Formula; Case; Method; Remark; Result
isolated slab with 8 metal-atom layers built from bulk P21/c HfO2 in the (110) orientation; bare slab, in-plane cell relaxed, areas from the unrelaxed cell; one-shot HSE06 on r2SCAN+rVV10 orbitals and geometries; "this method missed its lab check; the k-mesh can miss a band edge"; ionisation energy (from the bulk band edge, mean of both faces) 6.97 eV
a free-standing (001) film of 6 cation layers cut from tetragonal (P42/nmc) ZrO2; indexed on a 3.6 × 3.6 × 5.2 Å cell, with 1 HF taken up on each face per 26 Å² cell; one-shot HSE06 on r2SCAN+rVV10 orbitals and geometries; "not checked against measurements; the film left that phase as it relaxed, and what it became depends on the search; sensitive to the arrangement of H; the k-mesh can miss a band edge"; "ionisation energy (mean of both faces) 8.74 eV; electron affinity (mean of both faces) 3.04 eV; computed band gap (counting any surface states) 5.71 eV"
isolated slab with 6 metal-atom layers built from bulk P21/c Hf0.5Zr0.5O2 in the (010) orientation; alternating Hf and Zr planes, 2 HCl adsorbed per 27 Å² cell on each surface; r2SCAN+rVV10; "not checked against measurements; sensitive to the arrangement of H; the k-mesh can miss a band edge"; "ionisation energy (mean of both faces) 7.89 eV; electron affinity (mean of both faces) 4.20 eV; computed band gap (counting any surface states) 3.69 eV"
a free-standing (100) film of 7 cation layers cut from rock salt (Fm-3m) MgO; 3×3 cell, bare, doped with 1 Ca for Mg per 79 Å² cell, dopants in the outermost cation layer; one-shot HSE06 on r2SCAN+rVV10 orbitals and geometries; "not checked against measurements; the k-mesh can miss a band edge"; "ionisation energy (face near the dopants) 5.85 eV; ionisation energy (far face) 6.25 eV; electron affinity (face near the dopants) 1.02 eV; electron affinity (far face) 1.41 eV; computed band gap (counting any surface states) 4.84 eV"
isolated TiO2(110) slab of 12 cation layers cleaved from bulk anatase (I41/amd); without adsorbed species; r2SCAN+rVV10; "not checked against measurements; the k-mesh can miss a band edge"; "ionisation energy (mean of both faces) 7.28 eV; electron affinity (mean of both faces) 4.55 eV; computed band gap (counting any surface states) 2.72 eV"
free-standing rock-salt (Fm-3m) MgO(100) slab with 8 cation layers; 2×2 lateral supercell (A = 35 Å²), top and bottom surfaces each carrying 1 H2O; r2SCAN+rVV10; "not checked against measurements; sensitive to the arrangement of H; the k-mesh can miss a band edge"; "ionisation energy (mean of both faces) 5.56 eV; electron affinity (mean of both faces) 1.43 eV; computed band gap (counting any surface states) 4.14 eV"
free-standing (100) film of 2 cation layers cut from body-centred tetragonal (P42/mnm) ZnO; indices based on a 5.5 × 5.5 × 3.3 Å unit cell, bare surfaces; r2SCAN+rVV10; "the same calculation in HSE06 missed its lab check; the k-mesh can miss a band edge"; ionisation energy (from the bulk band edge, mean of both faces) 5.77 eV